| crystal | system | theory | remark | ⁴⁵Sc quadrupolar coupling constant CQ [MHz] |
|---|---|---|---|---|
| baddeleyite (ZrO2) | scandium–carbon complex (Sc_Zr–C_O), charge +1, spin 1, on the O site with 3 Zr at a mean 2.09 Å, about C1 symmetry, nucleus: Sc with 6 O at 2.03 to 2.22 Å and 1 C at 2.37 Å, part of the defect, 2.37 Å from the atom with the most spin | PBEsol on HSE06 geometries | not checked against measurements; the sign means little, as η is near 1 | 14.5 |
| GaN | scandium–manganese complex (Sc_Ga–Mn_Ga), charge +1, spin 3/2, about Cs symmetry, nucleus: Sc with 4 N at 2.04 to 2.12 Å, part of the defect, 3.16 Å from the atom with the most spin | DD-PBE0 on HSE06 geometries | not checked against measurements; the sign means little, as η is near 1 | 6.02 |
| baddeleyite-type HfO2 | scandium–niobium complex (Sc_Hf–Nb_Hf), charge -1, spin 1/2, about C1 symmetry, nucleus: Sc with 7 O at 2.06 to 2.31 Å, part of the defect, 3.85 Å from the atom with the most spin | r2SCAN on HSE06 geometries | not checked against measurements | -8.57 |